YAgSeS (P3m1); r²SCAN; average volume per atom 24.8 Å³ per atom
KNaZnTe2 (I-4m2); WC; stiffness matrix element C13 9.57 GPa; stiffness matrix element C33 35.36 GPa; stiffness matrix element C44 2.39 GPa; Poisson's ratio from the Hill-averaged bulk and shear moduli 0.349; polycrystalline longitudinal sound velocity 2.589 km/s; S-wave velocity of the polycrystalline material 1.248 km/s
YLuSi2O7 (C2); AM05 (remark: doubtful: it includes the strain energy of another functional's geometry); E_f -3.35 eV/atom
Pb6SSe5 (C2/m), -0.5% biaxial strain in the (100) plane; GFN1-xTB (tight binding); strain energy Es 0.223 meV/atom; mean in-plane normal stress in the tension-positive convention -0.326 GPa